orthorhombic Pb2HfO4 in Fmm2, no. 42 was studied in LDA, where its computed smallest valence-to-conduction band separation at the same k-point equals 2.06 eV.

Within scattering in proportion to the density of states in r2SCAN with spin-orbit coupling, cubic NiP2 in Pa-3 (temperature: 300) is found to have a thermopower of the undoped material at 300 K with DOS-proportional scattering of 99 μV K⁻¹.